Calculated properties

GGA-PBE predicts that a neutral Mg-on-Au antisite in B2 AuMg (Pm-3m) (32-atom cell, Au-rich) (remark: doubtful) has an E_f of 2.16 eV. r²SCAN predicts that Mg6AuPt (#187) has a cell volume per atom of 18.2 Å³/atom. GGA-PBEsol predicts that FeCrCs2Cl6 (#12) has a calculated density of 3.766 g cm⁻³, a mean nearest-neighbour (NN) spacing of 2.649 Å, a lattice parameter a of 12.40 Å, a length of lattice vector b of 7.190 Å, a c-axis length of 5.798 Å and a lattice angle β of the conventional cell of 90.20 deg. rSCAN gives the V_Al^0 defect in ordered Nb3Al0.5In0.5 (#200) (32-atom supercell, referenced to the pure elements) (remark: doubtful: it includes the strain energy of another functional's geometry) an E_f of 4.16 eV. GGA-PBEsol gives RbBSe3 (#14) a harmonic mean of the directional hole effective masses of 1.027 m0. SevenNet-l3i5+D3(BJ) (machine-learned potential) predicts that the Sn_Zr defect (site 1 of 2) in ordered Hf0.25Zr0.75O2 (#38) (substituted fraction x = 1/6) has a substitution energy of 5.34 eV. GGA-PBE gives the (11-20) surface of Sc2CuGeN4 (P-6m2) (8.5 Å film) an electronic DOS in a window of about ±0.2 eV centered on the Fermi energy of 0.132 states/eV per atom. GGA-PBEsol gives the Al_Ga^0 defect in Al5Ga (#12) (36-atom supercell) an electronic DOS in a window of about ±0.4 eV centered on the Fermi energy of 0.405 states/eV per atom. GGA-PBEsol predicts that a (110)-oriented surface of zinc-blende Si0.5Ge0.5 (H-terminated 4.0 Å slab) has an electron affinity χ of 2.86 eV. GGA-PBE predicts that a (110)-oriented surface of CuRuTiHf (#99) (6.6 Å slab) has a theoretical energy band gap of 0.00 eV. HSE06@PBE gives the (11-20) surface of CdZnSe2 (R3m) (8.3 Å film) an electron affinity χ of 3.91 eV. r²SCAN predicts that the (100) surface of Nd2CuO4 (I4/mmm) (3.9 Å film) has a magnetic moment per atom of 0.90 Bohr magnetons per atom. GGA-PBEsol predicts that a (100)-oriented surface of orthorhombic IrSi (8.3 Å slab) has an electronic DOS in a window of about ±0.2 eV centered on the Fermi energy of 0.626 states/eV per atom. MACE-MPA-0+D3(BJ) (machine-learned potential) gives the Zn_Cd^0 defect in Sn2ZnCdO6 (#146) (40-atom supercell, referenced to the pure elements) an E_f of -0.24 eV. GGA-PBE predicts that a (100)-oriented surface of HfCo2Si2 (#139) (3.7 Å slab) has a surface energy of 2.31 J/m^2. WC gives PbSnF4 (#123) (remark: doubtful: it includes the strain energy of another functional's geometry) a ΔH_mix relative to PbF2 (Fm-3m) and SnF2 (Fm-3m) of 0.444 meV/atom. MACE-MPA-0 (machine-learned potential) gives CuZn2CdMg2O6 (#8) an enthalpy of formation of -1.70 eV per atom. GGA-PBE gives the V_As^0 defect in a sheet of As2Se3 (30-atom supercell) a total magnetization of the cell of 1 Bohr magnetons and a largest local spin magnetic moment μ_spin of 0.468 Bohr magnetons. GGA-PBE predicts that the V_Nb^0 defect in NbZrN2 (#187) (36-atom supercell) has an average outward breathing displacement of the defect's nearest neighbours of 0.119 Å and a maximum host-atom displacement of 0.138 Å. PET-OMat-S (machine-learned potential) gives the Cu_i^0 defect in AuCsSe (#63) (24-atom supercell, referenced to the pure elements) an E_f of 1.07 eV. PBE+D4 predicts that a two-dimensional crystal of ordered InTe0.5Se0.5 (#160) (1L nanosheet) (remark: doubtful) has an electron affinity χ of 4.15 eV. PW91 predicts that VSnO4 (Cmmm) has an electronic DOS in a window of about ±0.2 eV centered on the Fermi energy of 0.201 states/eV per atom, a spin polarization near the Fermi level of 100 % and a largest local spin magnetic moment μ_spin of 1.004 Bohr magnetons. r²SCAN predicts that W2CoTa (#216) (remark: not the ground state) has a lattice parameter a of 6.263 Å. PBE+D3(BJ) predicts that a two-dimensional crystal of WZrPdS6 (#8) (N = 2 layers) has an electronic DOS in a window of about ±0.2 eV centered on the Fermi energy of 0.191 states/eV per atom.